| crystal | symmetry | case | functional | remark | result | experiment |
|---|---|---|---|---|---|---|
| Co2NiAl3 | C2/m, #12 | under biaxial strain of -1.5% in the (001) plane | DFT (r2SCAN) | without LO-TO splitting | highest optical phonon frequency at Γ 433 cm-1 | - |
| Mg2Cd2SSe2Te | Amm2, #38 | - | DFT (r2SCAN) | - | orientationally averaged effective hole mass (harmonic average) 0.415 m_0; G_VRH 16.10 GPa; aggregate Young's modulus Y (VRH) 43.45 GPa; Poisson's ratio from the Hill-averaged bulk and shear moduli 0.349; polycrystalline longitudinal sound velocity 4.002 km s⁻¹ | - |
| AlGa3Se4 | C2, #5 | - | hybrid DFT (HSE06) | - | atomic volume 24.2 Å³ per atom | - |
| TiNi3In2 | P4/mmm | - | DFT (r2SCAN) | - | crystal density 8.628 g cm⁻³; average distance from each atom to its closest neighbor 2.621 angstrom; lattice parameter along the a axis 3.095 angstrom; c 9.113 angstrom; mean distance d_avg of the 12 nearest atoms from the In site 2.842 angstrom | - |
| Mn2GeTe4 | I-42m, #121 | - | DFT (r2SCAN) | doubtful: it relaxed to a cell whose proportions differ from the given one's by over 8%; without LO-TO splitting | highest optical phonon frequency at Γ 221 cm-1 | - |
| Ti2PdAg | Fm-3m, #225 | - | DFT (PBEsol) | - | lowest q = 0 optical phonon frequency ν_opt (minus sign if imaginary) 64.22 cm-1 | - |
| Ba2Au | P-3m1, #164 | - | PET-OMat-S (machine-learned potential) | - | lowest q = 0 optical phonon frequency ν_opt (minus sign if imaginary) 57.82 cm-1 | - |
| Ga2Al2Te3Se3 | Cm, #8 | - | optB86b-vdW | - | calculated band-gap energy 1.01 eV | - |
| SrHfO3 | Cmcm, #63 | under biaxial strain of -1.5% in the (001) plane | DFT (PBEsol) | - | lowest q = 0 optical phonon frequency ν_opt (minus sign if imaginary) 63.94 cm-1; average ε∞ 4.450; direction-averaged n(0) 2.109 | - |
| Co4RuWSi4 | Cmmm, #65 | - | AM05 | - | ΔEf -0.23 eV atom⁻¹ | - |
| Ta2P3 | P-6m2 | on the lattice of Mo2P3 | optPBE-vdW | without LO-TO splitting | highest optical phonon frequency at Γ 612 cm-1 | - |
| HgMg3Te4 | Amm2, #38 | ε_[001] = -1%, uniaxial | DFT (r2SCAN) | - | strain energy 0.235 meV per atom; uniaxial stress (tension positive) -0.216 GPa | - |
| NaAlPH | P6_3mc, #186 | at 2.5 GPa | DFT (PBEsol) | - | εs 9.5 | - |
| KI2 | R-3m, #166 | - | r2SCAN+D3(BJ)-ATM | without LO-TO splitting | highest optical phonon frequency at Γ 158 cm-1 | - |
| BaPdSb2 | Cmcm, #63 | - | optB88-vdW | doubtful: it includes the strain energy of another functional's geometry | ΔEf -0.69 eV atom⁻¹ | - |
| NaLiTe | F-43m, #216 | - | hybrid DFT (HSE06) | - | calculated band-gap energy 3.31 eV | - |
| AlTaO4 | C2/m | - | BEEF-vdW | - | calculated band-gap energy 4.16 eV | - |
| HfO2 | Pnma, #62 | - | DFT (r2SCAN) | without LO-TO splitting | highest optical phonon frequency at Γ 684 cm-1 | HfO2 (monoclinic, P21/c): highest zone-centre phonon = 774 cm⁻¹ (highest Raman-active mode, Raman spectroscopy) |
| rock-salt GaN | - | - | DFT (PBEsol) | - | mean κ_lat (T = 300 K) 9.540 W/mK; isotopically pure lattice thermal conductivity κ_pure at 300 K, averaged over x, y and z 9.600 W/mK | GaN (wurtzite, P63mc): thermal conductivity = 2 W/(cm K) |
| Nb2AgC | P63/mmc | - | TPSS | - | calculated band-gap energy 0.00 eV | - |
| Cd4SnGeO8 | C2/m | - | DFT (PBEsol) | - | lowest q = 0 optical phonon frequency ν_opt (minus sign if imaginary) 60.03 cm-1 | - |
| Zr2Cd3 | P4/nmm, #129 | - | hybrid DFT (HSE06) | - | calculated band-gap energy 0.00 eV | - |
| InScO3 | R3c | - | SOGGA | - | effective mass of electrons 0.38 m_0 | - |
| BeZn3S4 | I-42m, #121 | - | PET-OMat-S+D3(BJ) (machine-learned potential) | - | ΔEf -0.94 eV atom⁻¹ | - |